First-principles data

We ran PBE0-D3(BJ) on r2SCAN+rVV10 geometries on the reaction Si-H + HBr → Si-Br + H2 of one molecule with one Si-H bond in amorphous SiCN:H dielectric whose H atomic fraction is 21% (represented by Si46N32C26H28) (mean over 3 typical bonds) (remark: barely checked against measurements; the glass is a bond-switching model; this glass's gap and easiest reactions may be those of defects; probably about 0.2 eV too low, to judge by coupled cluster on molecules; many such bonds gave no path) and found that its saddle-point energy (isolated molecule + pristine glass taken as zero) is 1.16 eV and its ΔE‡ relative to the molecule's lowest minimum beside the bond is 0.73 eV.